DFT results

crystal  symmetry  case  method  theoretical smallest direct gap [eV]
trigonal MgCd3S3Se  P3m1  -1.2% biaxial strain in the (0001) plane  SCAN0  2.854
monoclinic Cs2AuScH6  Cm  -  r2SCAN  2.578